A (010)-oriented surface of β-tin tetraborate (terminated by Sn (out of SnB$_{2}$) over 2 O, 2 B (out of SnB$_{2}$) and O, from the bulk band edges) was studied in r2SCAN, where its CBM depth below vacuum equals 1.16 eV. Within DD-RSH-CAM, an Al substitutional on Zn (AlZn) in Cu$_{2}$ZnSiSe$_{2}$S$_{2}$ (C2, #5) (remark: further charges may be stable) is found to have a (+1/-1) thermodynamic transition level above the valence band edge of 2.54 eV and a (+1/-1) thermodynamic transition level below the conduction band edge of 0.08 eV. Within r2SCAN, a (100)-oriented surface of Ca$_{2}$NiRhSn$_{4}$ (Amm2, #38) (terminated by a half-occupied layer of Sn over Sn and CaRh) is found to have a work function Φ of 4.57 eV. Within r2SCAN with HSE06 band edges, interstitial H in MgAl2TiO6 (R3) (in the growth that favours it most) is found to have an energy of formation for net charge +1 with the electron chemical potential at the VBM of -1.77 eV, an energy of formation for net charge 0 with the electron chemical potential at the VBM of 2.61 eV and an energy of formation for net charge -1 with the electron chemical potential at the VBM of 6.74 eV.